Calculated properties

AlN [Fm-3m], (110) surface, 5.7 Å film | MEAM (force field) | surface formation energy 2.68 J/m²
PdFe (10-10) surface [R-3m], 3.9 Å thick film | DFT-PBE | vacuum work function 4.54 eV
wurtzite SiC (10-10) surface, H-capped slab of thickness 13.3 Å | DFT-PBEsol (remark: doubtful: it includes the strain energy of another functional's geometry) | γ (relative to bulk and molecular H2) 0.000 J/m²
defect chalcopyrite Ga2ZnSe4 | DFT-PBEsol | average electronic part of the relative permittivity 8.025 | n_∞ (orientational average) 2.833
ordered In0.4Ga0.2Al0.4As (11-20) surface [R3m], 4.1 Å thick film | PET-MAD-S 1.6 (machine-learned potential) | surface formation energy 0.55 J/m²
Si2N2O, (110) film, about 9 Å thick, with P for the outermost N | DFT (LDA) | ionization energy 5.90 eV
In3PSb2 [P3m1], In-site Sn (Sn_In) (next to 4 Sb), site fraction 1/12 | DFT-r2SCAN | energy of substitution 0.88 eV
TaW3Se4Te4 [P3m1], neutral Te-on-Se antisite (site 1 of 4), 36-atom cell, from the pure elements | optB88-vdW (remark: doubtful: it includes the strain energy of another functional's geometry) | energy of formation 0.65 eV
Al2AsPO8 [I-4] | DFT-PBEsol | ΔH_mix relative to AlAsO4 (I-4) and AlPO4 (I-4) 1.360 meV/atom
TiMg2GeO6 [R3] | DFT (LDA) | theoretical bandgap energy 3.28 eV
ordered Sn0.5Si3.5GeC3 [Pm], neutral C-site vacancy (V_C) (site 5 of 6), simulation box of 32 atoms | DFT-r2SCAN | mean radial shift ⟨Δr⟩ of the defect's first neighbours (negative if inward) -0.266 Å | maximum host-atom displacement Δr_max 1.341 Å
Pb2FeTaO6 [Fm-3m], neutral Pb vacancy, 40-atom cell | TPSS (remark: not the ground state) | net spin magnetisation per cell 18 Bohr magnetons | highest spin magnetic moment among all atomic sites 3.702 Bohr magnetons
TaTi3Si4 [Pmmm] | DFT-PBE | atomic volume 15.1 Å³ per atom
CsLaNF [R3m], (11-20) surface, 7.7 Å film | PBE+D3(BJ) (remark: doubtful: it includes the strain energy of another functional's geometry) | surface formation energy 0.68 J/m²
Al3Ga2In3P3N5 [Cm] | PET-OMat-S (machine-learned potential) | atomic volume 16.1 Å³ per atom
SnCdO3 [C2/m], neutral Sn-site vacancy (V_Sn), simulation box of 30 atoms | DFT-PBE | mean radial shift ⟨Δr⟩ of the defect's first neighbours (negative if inward) 0.211 Å | maximum host-atom displacement Δr_max 0.656 Å